Al diffusion along the coincidence interface of Ru(0001) with Si-terminated 3C-SiC(111), 4:3 heterointerface supercell, azimuthal angle 30°, misfit strain of 1.4% and 1.4% accommodated in SiC / r²SCAN (remark: this method missed its lab check; an idealized interface; metastable, as the host can rebuild around the defect) / energy of the Al interstitial/interstitialcy relative to the lowest-energy Al configuration there: 3.20 eV
Al diffusion along the coincident-site Rh(111)/SiO2(0001) heterointerface (O-terminated α-quartz SiO2), 13:4 heterointerface supercell, azimuthal angle 13.9°, misfit strain of -1.5% and -1.5% accommodated in SiO2 / GGA-PBEsol (remark: the same calculation in r2SCAN missed its lab check; an idealized interface; metastable, as the host can rebuild around the defect) / energy of the Al interstitial/interstitialcy relative to the lowest-energy Al configuration there: 0.96 eV